Calculated properties

According to PBEsol, the band of the C-H stretch of CH bonded to two C and Hf (5 modes per cell) at the reacting site after the step Si-H* + HfCp(NMe2)3 → Si-Hf(C5H5)(NMe2)2* + HNMe2 on H-passivated Si(100)-2×1 surface made up of H–Si–Si–H dimers (simulation cell of 1.2 nm²) (remark: not checked against measurements; the product may have lower forms) has an IR intensity per cell with the field normal to the surface of 1.9 km/mol.

At the rev-vdW-DF2 level, the band of the symmetric Si-Cl stretch of Cl bonded to Si (one mode per cell) at the reacting site after the step O-H* + Si2Cl6 → O-Si(SiCl3)Cl2* + HCl (SiCl3 = trichlorosilyl) on amorphous SiO2 with 4.1 OH per nm² (1.5 nm² cell) (remark: not checked against measurements; one small patch, and a learned potential made the glass; the product may have lower forms; less sure, as it couples to atoms that were held) shows an IR intensity per cell with the field normal to the surface of 23 km/mol.